Calculated properties

We ran HSE06 hybrid DFT on PtHf2Si2 (100) in P4/mbm (12.6 Å film) and found that its average DOS within approximately ±0.2 eV of the Fermi level is 0.296 states/eV per atom.
We ran DFT (PBEsol) on a (110) slab of Al3Cu4W (about 8 Å thick, with Ir for the outermost Al) and found that its average DOS within approximately ±0.2 eV of the Fermi level is 0.564 states/eV per atom.
We ran rMS-RPBEl on AuTa8 in I4/mmm and found that its average DOS within approximately ±0.2 eV of the Fermi level is 0.741 states/eV per atom.
We ran DFT (PBEsol) on a (100) slab of Al6Ni3PtCo2 (about 12 Å thick ({102} on the underlying tetragonal axes), with Cu for the outermost Co) and found that its average DOS within approximately ±0.2 eV of the Fermi level is 0.424 states/eV per atom, its degree of spin polarisation around E_F is 0.80 % and its highest spin moment of any atom is 0.323 μ_B.
When Sn2Ni4Ca (101) in I4/mcm (10.9 Å film) is calculated with DFT (PBEsol), the average DOS within approximately ±0.2 eV of the Fermi level is 0.697 states/eV per atom.
We ran MS1 on MnBiSe3 in P2_1/m and found that its average DOS within approximately ±0.2 eV of the Fermi level is 0.406 states/eV per atom, its degree of spin polarisation around E_F is 21.66 % and its highest spin moment of any atom is 3.473 μ_B.
We ran HSE06 hybrid DFT on a (001) slab of In2NiCa (about 8 Å thick, with Al for the outermost In) (remark: doubtful) and found that its average DOS within approximately ±0.2 eV of the Fermi level is 0.443 states/eV per atom.
We ran HSE12 on CuPt3Co2 in P4/mmm and found that its average DOS within approximately ±0.2 eV of the Fermi level is 0.311 states/eV per atom, its degree of spin polarisation around E_F is -29.09 % and its highest spin moment of any atom is 2.520 μ_B.
We ran DFT (PBEsol) on MoCoAs2 in P6_3/mmc and found that its average DOS within approximately ±0.2 eV of the Fermi level is 0.502 states/eV per atom, its G_VRH is 102.7 GPa, its VRH-averaged elastic modulus E is 262.0 GPa, its C11 is 281.9 GPa, its C12 is 132.9 GPa and its C13 is 145.1 GPa.
When marcasite-type ruthenium dinitride (001) (4.0 Å film) is calculated with optPBE-vdW, the average DOS within approximately ±0.2 eV of the Fermi level is 0.588 states/eV per atom.
We ran r²SCAN+D3(BJ)-ATM on InTi8 (100) in I4/mmm (13.3 Å film) and found that its average DOS within approximately ±0.2 eV of the Fermi level is 1.362 states/eV per atom.
When ZrSc4N5 (010) in Immm (8.9 Å film) is calculated with HSE12s, the average DOS within approximately ±0.2 eV of the Fermi level is 0.132 states/eV per atom.
We ran r2SCAN meta-GGA on Cu2Ni7 in P-31m and found that its average DOS within approximately ±0.2 eV of the Fermi level is 1.071 states/eV per atom, its degree of spin polarisation around E_F is -71.32 % and its highest spin moment of any atom is 0.731 μ_B.
When the (100) surface of YNiCuSi2 in I-4m2 (5.9 Å film) is calculated with r²SCAN+rVV10, the average DOS within approximately ±0.2 eV of the Fermi level is 0.615 states/eV per atom.
When Al2Zn3Cu4 (10-10) in P-3m1 (7.2 Å film) is calculated with r2SCAN meta-GGA (remark: doubtful: the cells may differ in a second way, such as a distortion that only some of them made, so their differences needn't come from the stated change), the average DOS within approximately ±0.2 eV of the Fermi level is 0.269 states/eV per atom.
When the (010) surface of Nb3B4 in Immm (4.9 Å film) is calculated with DFT (PBEsol), the average DOS within approximately ±0.2 eV of the Fermi level is 0.715 states/eV per atom.
When Al5Ir4Nb (110) in P4/mmm (8.4 Å film) is calculated with rev-vdW-DF2, the average DOS within approximately ±0.2 eV of the Fermi level is 0.438 states/eV per atom.
When Al3Ni2PdHf3 (10-10) in P-62m (6.0 Å film) is calculated with HSE06 hybrid DFT, the average DOS within approximately ±0.2 eV of the Fermi level is 0.640 states/eV per atom.
When chromium monophosphide in I4_1md is calculated with r²SCAN-L, the average DOS within approximately ±0.2 eV of the Fermi level is 0.939 states/eV per atom and the Fermi-surface average of v_F is 2.309 10⁵ m/s.
We ran r2SCAN meta-GGA on AlZn3Ag3 (0001) in P6_3/m (4.4 Å film) (remark: doubtful) and found that its average DOS within approximately ±0.2 eV of the Fermi level is 0.516 states/eV per atom.
We ran DFT (PBEsol) on a (100) slab of NiRu3Y4 (about 7 Å thick ({110} on the underlying cubic axes), with Pd for the outermost Ni) and found that its average DOS within approximately ±0.2 eV of the Fermi level is 0.996 states/eV per atom.
We ran HSE03+SOC on Pt2Ti (010) in Immm (5.7 Å film) and found that its average DOS within approximately ±0.2 eV of the Fermi level is 0.692 states/eV per atom.
We ran r2SCAN meta-GGA on Ti2ZrHfN4 (110) in P4mm (8.8 Å film) and found that its average DOS within approximately ±0.2 eV of the Fermi level is 0.437 states/eV per atom.
When Ti2Zr3Mg in P4/mmm is calculated with OFR2, the average DOS within approximately ±0.2 eV of the Fermi level is 1.091 states/eV per atom.
When the (0001) surface of Ni3Sn4 in R-3m (8.7 Å film) is calculated with r2SCAN meta-GGA, the average DOS within approximately ±0.2 eV of the Fermi level is 0.581 states/eV per atom.
When a two-dimensional (2D) nanosheet of monoclinic 1T'-tungsten telluride (3 layers) is calculated with r²SCAN+D3(BJ), the average DOS within approximately ±0.2 eV of the Fermi level is 0.154 states/eV per atom.
We ran DFT-LDA on Al6Zn2Rh in P-62m and found that its average DOS within approximately ±0.2 eV of the Fermi level is 0.324 states/eV per atom.
We ran TM on La3P2S (11-20) in P-3m1 (8.4 Å film) and found that its average DOS within approximately ±0.2 eV of the Fermi level is 0.471 states/eV per atom.
When NbTi2Ge2 in P4/mbm is calculated with HSE06 hybrid DFT, the average DOS within approximately ±0.2 eV of the Fermi level is 0.351 states/eV per atom.
When V2TiC2 (010) in Immm (4.0 Å film) is calculated with r2SCAN meta-GGA, the average DOS within approximately ±0.2 eV of the Fermi level is 0.749 states/eV per atom.
We ran rev-vdW-DF2 on AlCuRh2 (110) in Fm-3m (8.3 Å film) and found that its average DOS within approximately ±0.2 eV of the Fermi level is 0.935 states/eV per atom.
We ran BLYP on Pd2Co in Immm and found that its average DOS within approximately ±0.2 eV of the Fermi level is 0.962 states/eV per atom, its Fermi-surface average of v_F is 3.182 10⁵ m/s, its degree of spin polarisation around E_F is -74.94 % and its highest spin moment of any atom is 1.967 μ_B.